Computed values

anti-Ruddlesden-Popper Ca₄Sb₂O
functional: diffusion Monte Carlo on cohesion (with LDA's fixed nodes)
cohesive energy E_coh from diffusion quantum Monte Carlo: 3.95 eV per atom

ZrI4 (space group C2/c)
functional: diffusion Monte Carlo on cohesion (with LDA's fixed nodes)
cohesive energy E_coh from diffusion quantum Monte Carlo: 3.34 eV per atom
experiment: ZrI4 (phase not stated): cohesive energy = 3.13 eV per atom (heats of formation)

trigonal Mg₂BaSb₂ (space group P3̄m1, no. 164)
functional: diffusion Monte Carlo on cohesion (with LDA's fixed nodes)
cohesive energy E_coh from diffusion quantum Monte Carlo: 2.99 eV per atom

YScO3 (space group Pnma)
functional: diffusion Monte Carlo on cohesion (with LDA's fixed nodes)
cohesive energy E_coh from diffusion quantum Monte Carlo: 7.22 eV per atom

LiBeP (space group P4/nmm)
functional: diffusion Monte Carlo on cohesion (with LDA's fixed nodes)
cohesive energy E_coh from diffusion quantum Monte Carlo: 3.41 eV per atom

tetragonal triberyllium diphosphide (space group I4₁/acd, no. 142)
functional: diffusion Monte Carlo on cohesion (with LDA's fixed nodes)
cohesive energy E_coh from diffusion quantum Monte Carlo: 3.55 eV per atom

monoclinic BaBe₂B₂O₆ (space group C2/m, no. 12)
functional: diffusion Monte Carlo on cohesion (with LDA's fixed nodes)
cohesive energy E_coh from diffusion quantum Monte Carlo: 6.43 eV per atom

tetragonal selenious anhydride (space group P4₂/mbc, no. 135)
functional: diffusion Monte Carlo on cohesion (with LDA's fixed nodes)
cohesive energy E_coh from diffusion quantum Monte Carlo: 3.28 eV per atom

hexagonal BeKSb (space group P6̄m2, no. 187)
functional: diffusion Monte Carlo on cohesion (with LDA's fixed nodes)
cohesive energy E_coh from diffusion quantum Monte Carlo: 2.63 eV per atom

orthorhombic Be₄CaBaP₄ (space group Cmmm, no. 65)
functional: diffusion Monte Carlo on cohesion (with LDA's fixed nodes)
cohesive energy E_coh from diffusion quantum Monte Carlo: 3.84 eV per atom

trigonal Y₂CBr₂ (space group P3̄m1, no. 164)
functional: diffusion Monte Carlo on cohesion (with LDA's fixed nodes)
cohesive energy E_coh from diffusion quantum Monte Carlo: 5.31 eV per atom

YHBr2 (space group P63/mmc)
functional: diffusion Monte Carlo on cohesion (with LDA's fixed nodes)
cohesive energy E_coh from diffusion quantum Monte Carlo: 4.16 eV per atom

B4C (space group Cm)
functional: diffusion Monte Carlo on cohesion (with LDA's fixed nodes)
cohesive energy E_coh from diffusion quantum Monte Carlo: 6.46 eV per atom
experiment: B4C (R-3m): cohesive energy = 3020 kJ/mol

rhombohedral tellurium(VI) oxide (space group R3̄c, no. 167)
functional: diffusion Monte Carlo on cohesion (with LDA's fixed nodes)
cohesive energy E_coh from diffusion quantum Monte Carlo: 3.22 eV per atom

Sc2S3 (space group Immm)
functional: diffusion Monte Carlo on cohesion (with LDA's fixed nodes)
cohesive energy E_coh from diffusion quantum Monte Carlo: 5.51 eV per atom
experiment: Sc2S3 (Fddd): cohesive energy = 5.71 eV per atom (heats of formation)

CaBe2AsP (space group P2/m)
functional: diffusion Monte Carlo on cohesion (with LDA's fixed nodes)
cohesive energy E_coh from diffusion quantum Monte Carlo: 3.69 eV per atom